First-principles data

When Ca$_2$RhGa$_3$ in No. 166 is calculated with r2SCAN, the energy of formation is -0.62 eV/atom.
We ran r2SCAN+rVV10 on Rb$_3$Ce$_2$PuSe$_6$ in No. 12 and found that its energy of formation is -1.95 eV/atom.
When Sr$_3$Cu$_4$As$_4$ in No. 164 is calculated with r2SCAN, the energy of formation is -0.75 eV/atom.
When Sr$_2$Ir$_2$Sn in No. 15 is calculated with r2SCAN, the energy of formation is -0.55 eV/atom.
When NaLiTlSb in No. 216 is calculated with r2SCAN, the energy of formation is -0.43 eV/atom.
We ran r2SCAN+U on EuPuF$_6$ in No. 166 and found that its energy of formation is -4.00 eV/atom.
When CaGeIrO$_5$ in No. 15 is calculated with r2SCAN, the energy of formation is -1.89 eV/atom.
When TiTaRh$_2$ in No. 123 is calculated with r2SCAN, the energy of formation is -0.67 eV/atom.
We ran r2SCAN+U on Cu$_2$Ti$_3$Sb(PO$_4$)$_6$ in No. 146 and found that its energy of formation is -2.42 eV/atom.
When Cs$_2$KMn$_2$Cl$_7$ in No. 139 is calculated with r2SCAN+U+rVV10, the energy of formation is -2.00 eV/atom.
When V$_6$Ge$_2$B in No. 189 is calculated with r2SCAN, the energy of formation is -0.47 eV/atom.
When Tl$_5$Te$_2$Cl in No. 140 is calculated with r2SCAN+rVV10, the energy of formation is -0.55 eV/atom. In the lab, Tl5Te2Cl (I4/mcm) shows a formation enthalpy of -377.1 kJ/mol (298 K, EMF).